crystal & symmetry & functional & result \\
\hline
Ca2YBiO6 & R-3 & r2SCAN & mean Bader basin volume (Ca) 12.6 Å³; mean Bader basin volume (Y) 12.4 Å³; mean Bader basin volume (Bi) 12.3 Å³; mean Bader basin volume (O) 15.5 Å³ \\
Ir$_3$Ge$_4$ & C2/m & r2SCAN & mean Bader basin volume (Ir) 19.9 Å³; mean Bader basin volume (Ge) 15.8 Å³ \\
Ti$_2$Te$_3$ & P$\bar{3}$1c & r2SCAN+rVV10 & mean Bader basin volume (Ti) 11.5 Å³; mean Bader basin volume (Te) 34.2 Å³ \\
Pu$_2$Br$_3$F$_2$ & C2/m & r2SCAN+U & mean Bader basin volume (Pu) 21.9 Å³; mean Bader basin volume (Br) 36.9 Å³; mean Bader basin volume (F) 13.7 Å³ \\
beta'-Mo$_9$O$_{26}$ & - & r2SCAN+U & mean Bader basin volume (Mo) 9.2 Å³; mean Bader basin volume (O) 15.1 Å³ \\
NaIn5S8 & F-43m & r2SCAN & mean Bader basin volume (Na) 9.1 Å³; mean Bader basin volume (In) 16.4 Å³; mean Bader basin volume (S) 29.8 Å³ \\
Nb$_2$Ni$_3$Ga & Fmmm & r2SCAN & mean Bader basin volume (Nb) 13.6 Å³; mean Bader basin volume (Ni) 13.1 Å³; mean Bader basin volume (Ga) 13.5 Å³ \\
LaAgPF & P4/nmm & r2SCAN & mean Bader basin volume (La) 19.6 Å³; mean Bader basin volume (Ag) 17.5 Å³; mean Bader basin volume (P) 23.4 Å³; mean Bader basin volume (F) 12.6 Å³ \\
phosphorus pentafluoride & P6$_3$/mmc & r2SCAN+rVV10 & mean Bader basin volume (P) 2.4 Å³; mean Bader basin volume (F) 14.3 Å³ \\
Li5BrO6 & C2/m & r2SCAN & mean Bader basin volume (Li) 2.9 Å³; mean Bader basin volume (Br) 7.0 Å³; mean Bader basin volume (O) 13.3 Å³ \\
Ca$_2$Mg$_3$Pt$_2$ & C2/m & r2SCAN & mean Bader basin volume (Ca) 15.1 Å³; mean Bader basin volume (Mg) 11.4 Å³; mean Bader basin volume (Pt) 45.6 Å³ \\
Sc$_4$Mg$_3$Zr & P4/mmm & r2SCAN & mean Bader basin volume (Sc) 18.1 Å³; mean Bader basin volume (Mg) 27.2 Å³; mean Bader basin volume (Zr) 34.8 Å³ \\
C$_9$H$_{11}$NOS & P$\bar{1}$ & r2SCAN+rVV10 & mean Bader basin volume (C) 9.7 Å³; mean Bader basin volume (H) 6.2 Å³; mean Bader basin volume (O) 12.7 Å³; mean Bader basin volume (N) 13.0 Å³; mean Bader basin volume (S) 31.6 Å³ \\
La$_3$NSe$_3$ & P2$_1$/c & r2SCAN+rVV10 & mean Bader basin volume (La) 22.0 Å³; mean Bader basin volume (N) 14.2 Å³; mean Bader basin volume (Se) 34.9 Å³ \\
Sc$_2$Pt$_3$ & Fdd2 & r2SCAN & mean Bader basin volume (Sc) 10.1 Å³; mean Bader basin volume (Pt) 22.3 Å³ \\
europium hydride chloride & P4/nmm & r2SCAN & mean Bader basin volume (Eu) 19.4 Å³; mean Bader basin volume (H) 9.8 Å³; mean Bader basin volume (Cl) 26.6 Å³ \\
SrScGe & P4/nmm & r2SCAN & mean Bader basin volume (Sr) 22.7 Å³; mean Bader basin volume (Sc) 14.6 Å³; mean Bader basin volume (Ge) 45.2 Å³ \\
Sr$_2$Ni$_3$RhSb$_4$ & P$\bar{4}$m2 & r2SCAN & mean Bader basin volume (Sr) 18.4 Å³; mean Bader basin volume (Ni) 16.3 Å³; mean Bader basin volume (Rh) 21.5 Å³; mean Bader basin volume (Sb) 25.8 Å³ \\
ScRh$_2$Ir & Cmmm & r2SCAN & mean Bader basin volume (Sc) 9.4 Å³; mean Bader basin volume (Rh) 16.3 Å³; mean Bader basin volume (Ir) 17.2 Å³ \\
C$_4$H$_{14}$Cl$_4$CuN$_2$ & P2$_1$/c & r2SCAN+rVV10 & mean Bader basin volume (N) 12.5 Å³; mean Bader basin volume (H) 4.6 Å³; mean Bader basin volume (Cu) 11.6 Å³; mean Bader basin volume (C) 8.1 Å³; mean Bader basin volume (Cl) 28.9 Å³ \\
EuTc2O8 & P-3m1 & r2SCAN+rVV10 & mean Bader basin volume (Eu) 17.8 Å³; mean Bader basin volume (Tc) 10.8 Å³; mean Bader basin volume (O) 16.6 Å³ \\
C$_{12}$H$_{23}$PSe & P$\bar{1}$ & r2SCAN+rVV10 & mean Bader basin volume (C) 8.7 Å³; mean Bader basin volume (H) 6.4 Å³; mean Bader basin volume (P) 9.3 Å³; mean Bader basin volume (Se) 38.7 Å³ \\
CsNpF$_8$ & P4/nmm & r2SCAN & mean Bader basin volume (Cs) 34.2 Å³; mean Bader basin volume (Np) 12.1 Å³; mean Bader basin volume (F) 15.4 Å³ \\
K$_3$BiSe$_3$ & P2$_1$3 & r2SCAN+rVV10 & mean Bader basin volume (K) 21.8 Å³; mean Bader basin volume (Bi) 32.7 Å³; mean Bader basin volume (Se) 43.0 Å³ \\